| compound | system | theory | remark | Bader net atomic charge of the reacting Ru at the saddle point [e] | Bader net atomic charge of the reacting C at the saddle point [e] | Bader net atomic charge of the reacting H at the saddle point [e] |
|---|---|---|---|---|---|---|
| bare Ru(0001) surface | reaction HfCp(NMe2)3 → C11H22HfN3* + H* (by C-H scission; HfCp(NMe2)3 = (cyclopentadienyl)tris(dimethylamido)hafnium) at a full inhibitor layer of (dimethylamino)trimethylsilane (bound by SiMe3(NMe2) → SiC5H14N* + ½ H2; 1.9 per nm²), 1.57 nm² surface unit cell | r2SCAN+rVV10 | an unconfirmed saddle; the inhibitors move aside, over an unknown barrier | 0.04 | 0.25 | -0.05 |